LaThW2B8 (space group Amm2) by LDA -> density of states N(E) averaged over approximately EF ± 0.4 eV 0.248 states/eV per atom
La2SO6 (space group C2/c), +1.6% equibiaxial strain in (010) by GGA-PBE -> total energy per atom referenced to zero strain 2.940 meV per atom, average in-plane stress (tensile positive) 2.299 GPa
Zr2Ni3O8 (space group C2/c) by PBE+U -> net magnetization 0.3 μ_B/atom
LiTi3O4 (space group Cmmm), at 15 GPa by LDA -> theoretical bandgap energy 0.0 eV